Calculated properties

Compound  Space group  Case  Theory  Electron affinity [eV]
zinc-blende aluminium phosphide  F-43m  (110)-oriented surface, t_film = 9.7 Å  LDA  4.8